At the r2SCAN on HSE06 geometries level, Rh on Hf's site in monoclinic HfO2 (P21/c) (charge +1, spin 1, about C1 symmetry, nucleus: O with 1 Rh at 1.90 Å and 2 Hf at 2.09 to 2.17 Å, 1.9 Å from the atom with the most spin) (remark: in a test radical the isotropic part was over 25% off the all-electron value) shows an isotropic ¹⁷O hyperfine constant A_iso of -9.79 MHz and a ¹⁷O anisotropic HFCC A_aniso (A∥ = A_iso + 2A_aniso) of -11.8 MHz.

According to DD-PBE0 on HSE06 geometries, Ga_Zr–N_O in baddeleyite (ZrO2) (charge -1, spin 1/2, on the O site with 3 Zr at a mean 2.09 Å, about C1 symmetry, nucleus: O with 3 Zr at 2.05 to 2.17 Å, 2.8 Å from the atom with the most spin) (remark: this charge is never the stable one) has an isotropic ¹⁷O hyperfine constant A_iso of -11.3 MHz, a ¹⁷O anisotropic HFCC A_aniso (A∥ = A_iso + 2A_aniso) of -5.62 MHz, an e²qQ/h for ¹⁷O of 0.75 MHz and a site spin magnetisation (Voronoi-cell integration) of 0.034 electrons.

At the HSE06 hybrid DFT level, Mn on Al's site in α-Al2O3 (R-3c) (charge +1, spin 3/2, about C3 symmetry, nucleus: O with 1 Mn at 1.87 Å and 3 Al at 1.88 to 2.02 Å, 1.87 Å from the atom with the most spin, mean of 3 alike) shows an isotropic ¹⁷O hyperfine constant A_iso of 0.12 MHz, a ¹⁷O anisotropic HFCC A_aniso (A∥ = A_iso + 2A_aniso) of 3.70 MHz, an e²qQ/h for ¹⁷O of -4.11 MHz, an EFG asymmetry (V_xx − V_yy)/V_zz of 0.71, a site spin magnetisation (Voronoi-cell integration) of 0.022 electrons and a N_p↑ − N_p↓ in the atom's PAW sphere of 0.006 electrons.